Computed values

optB88-vdW//rev-vdW-DF2 predicts that the reaction Ru(chd)(CO)3* → Ru(cyclo[CH2CHCHCHCHCH])(CO)3* + H* on Al-terminated RuAl(100) precovered with 6.2 CH3 per nm² (1.61 nm² cell, chd: 1,3-cyclohexadiene) (remark: the same calculation in rev-vdW-DF2 missed its lab check on clean surfaces' barriers; the barrier may be too high, as the path starts above the reactants' lowest state; it binds differently on the clean surface) has a transition-state destabilization relative to the clean surface, both energies referenced to the gas (positive = less stable) of 2.24 eV.

optB88-vdW//rev-vdW-DF2 gives the reaction Cu(dmap)2* → Cu(dmap)* + dmap* on Al-terminated θ-CuAl2(001) precovered with 2.7 CH3CH(CH2)CH3 per nm² (1.83 nm² cell, dmap: 1-dimethylamino-2-propoxide) (remark: the same calculation in rev-vdW-DF2 missed its lab check on clean surfaces' barriers; the surface itself rearranges; the layer rearranges into a higher form than its reference, and a lower one may exist; the search may have missed a lower arrangement of the layer; it binds differently on the clean surface; the clean surface's value is doubtful) a transition-state destabilization relative to the clean surface, both energies referenced to the gas (positive = less stable) of 0.34 eV.

optB88-vdW//rev-vdW-DF2 gives the reaction Pt(CH3)3(Cp)* → Pt(CH3)3* + (Cp)* on Si-terminated PtSi(011) (axes b < a < c) precovered with 15.8 Si per nm² (1.58 nm² cell) (remark: the same calculation in rev-vdW-DF2 missed its lab check on clean surfaces' barriers; the search may have missed a lower arrangement of the layer; the clean surface's value is doubtful; DFT didn't follow the whole path; it binds differently on the clean surface) a transition-state destabilization relative to the clean surface, both energies referenced to the gas (positive = less stable) of -0.19 eV.

r2SCAN+rVV10//rev-vdW-DF2 predicts that the reaction Ir(CH2CHCHCH2)(Cp)* + O* → Ir(cyclo[CCHCHCHCH])(CH2CHCHCH2)* + OH* on Ir(211) precovered with 7.7 O per nm² (1.82 nm² cell) (remark: the same calculation in rev-vdW-DF2 missed its lab check on clean surfaces' barriers; the clean surface's cell may differ in width) has a transition-state destabilization relative to the clean surface, both energies referenced to the gas (positive = less stable) of 2.68 eV.

optB88-vdW//rev-vdW-DF2 gives the reaction Rh(EtCp)(chd)* → Rh(chd)* + (EtCp)* on Rh(211) precovered with 11.2 H per nm² (1.78 nm² cell, chd: 1,3-cyclohexadiene) (remark: the same calculation in rev-vdW-DF2 missed its lab check on clean surfaces' barriers; the saddle has no imaginary mode on a rigid slab; an earlier saddle may be higher; it binds differently on the clean surface; the clean surface's value is doubtful) a transition-state destabilization relative to the clean surface, both energies referenced to the gas (positive = less stable) of 0.92 eV.

rev-vdW-DF2 gives the reaction Ru(dmbd)(CO)3* → Ru(CH3C(CH2)C(CH2)CH2)(CO)3* + H* on Ru(10-15) precovered with 5.9 NH per nm² (1.69 nm² cell, dmbd: 2,3-dimethylbutadiene) (remark: this method missed its lab check on clean surfaces' barriers; the barrier may be far too high, as the path may not begin at the reactant's lowest pose; the layer rearranges into a higher form than its reference, and a lower one may exist; the search may have missed a lower arrangement of the layer; the clean surface was searched harder than the layer; further bonds break past the saddle) a transition-state destabilization relative to the clean surface, both energies referenced to the gas (positive = less stable) of 1.76 eV.

RPBE//rev-vdW-DF2 gives the splitting of surface-bound SiH3CH3 into adsorbed SiH2CH3 and one hydrogen adatom on the silicon-terminated (112) face of tetragonal MoSi2 precovered with 16.9 fluorine atoms per square nanometer (1.24 nm² cell) (remark: the layer has a lower arrangement that the search missed; the surface itself rearranges; the layer rearranges into a higher form than its reference, and a lower one may exist; may include a further rebuilding of the surface; only an estimate, as no saddle converged; it binds differently on the clean surface) a transition-state destabilization relative to the clean surface, both energies referenced to the gas (positive = less stable) of 1.50 eV.

r2SCAN+rVV10//rev-vdW-DF2 gives the reaction Mo((CH3)3CN)2(N(CH3)2)2* → Mo((CH3)3CN)(N(CH3)2)2* + (CH3)3CN* on Mo(321) precovered with 1.8 (CH3)3CN per nm² (1.67 nm² cell) (remark: the same calculation in rev-vdW-DF2 missed its lab check on clean surfaces' barriers; the clean surface's value is doubtful) a transition-state destabilization relative to the clean surface, both energies referenced to the gas (positive = less stable) of 1.61 eV.